[DFT-PBE] Cs5Cl4 [C2/m]: magnetic moment per atom = 0.0 μ_B/atom
[r2SCAN+rVV10] CsAc2CuSe6 [C2/m]: magnetic moment per atom = 0.0 μ_B/atom
[DFT-r2SCAN] NaCuTiS3 [Pnma, orthorhombic]: magnetic moment per atom = 0.0 μ_B/atom
[r2SCAN+D4] GaIBr2 [C2/m, monoclinic]: magnetic moment per atom = 0.0 μ_B/atom